Computed values

According to r2SCAN+rVV10, orthorhombic HfTe₆Cl₆ (space group Pbcm) has a theoretical band-gap energy of 1.34 eV.